DFT results

HSE06 hybrid DFT run on Ti2Ir13Rh (P42/mcm, No. 132), pair arrangement: intermediate (remark: doubtful: it includes the strain energy of another functional's geometry) finished: pair interaction energy E_int (negative values indicate attraction) = 0.030 eV
r2SCAN meta-GGA run on ordered Mg0.5Hg0.5Se (Pna21, No. 33) finished: volume per atom = 27.9 A^3/atom
HSE06 hybrid DFT run on Zr4InGeN2 (P-6m2, No. 187), neutral N interstitial, vs. pure elements, 32 atoms/cell (remark: doubtful: it includes the strain energy of another functional's geometry) finished: E_f = 0.51 eV
HSE06 hybrid DFT run on ordered Sn0.2Ge0.8 (Cm, No. 8), Al on the Sn site (site 1 of 2), 1 of 6 replaced finished: electronic DOS in a window of about ±0.4 eV centered on the Fermi energy = 0.129 states/eV per atom